Computed values

Task: estimate the r²SCAN result for HfTi2AgN [P4/mmm].
Answer: bulk elastic modulus 171 GPa

Q: What does r2SCAN+rVV10 give for TlBrF2 [C2/m]?
A: The volume is 21.0 Å^3/atom.

Task: estimate the r²SCAN result for Mn11Ge8 [#62].
Answer: volume 14.1 Å^3/atom

Q: What does r²SCAN give for ScAu4Si2 [Cmmm]?
A: The nearest-neighbour spacing d(Si–Si) is 2.25 Å, the first-neighbor distance r(Au–Si) is 2.44 Å and the first-neighbor distance r(Sc–Au) is 3.16 Å.

Q: What does r2SCAN+rVV10 give for SrHfBr6 [C2/m]?
A: The density-of-states mass m_d* for holes is 8.1 m₀, the 300 K effective density of valence-band states N_V is 5.8e+20 cm^-3 and the E(VB) − E(VB−1) is 0.00 eV.

Task: estimate the r2SCAN+U result for CrTiV2O6 [#146].
Answer: first-neighbor distance r(Ti–O) 1.91 Å, first-neighbor distance r(Cr–O) 1.97 Å and first-neighbor distance r(V–O) 1.97 Å

Q: What does r2SCAN+rVV10 give for TaV2Te6 [#12]?
A: The volume is 27.5 Å^3/atom.

Q: What does r2SCAN + SOC give for ordered MoSe1.5S0.5 [#187]?
A: The VB spin splitting is 0.00 meV and the magnitude of the conduction-band spin splitting is 3 meV.

Task: estimate the r²SCAN result for Ca2AsPO7 [#8].
Answer: G 39.5 GPa, elastic modulus 103 GPa, Poisson ratio (ν) 0.30, ρ_calc 3.29 g/cc, K 83.9 GPa and universal anisotropy 1.8

Task: estimate the r2SCAN+rVV10 result for TlCaErBr6 [#163].
Answer: conduction-band effective mass parallel to the ab plane 1.4 m₀ and electron effective mass along the c axis 0.96 m₀

Task: estimate the r2SCAN+U result for Na3Co5O10 [Cm].
Answer: m_e* (DOS) 16 m₀, effective density of states at the conduction band edge at room temperature 1.7e+21 cm^-3, energy difference from the first conduction band to the next with the same spin 0.00 eV, hole effective mass m_p* 9.4 m₀, density-of-states mass m_d* for holes 12 m₀ and 300 K effective density of valence-band states N_V 1e+21 cm^-3

Task: estimate the r²SCAN result for Sc2AuGa [#123].
Answer: hyperbolic spectral bandwidth Δ(ħω) 0.00 eV and average imaginary part of the interband relative permittivity (800–2500 nm) 28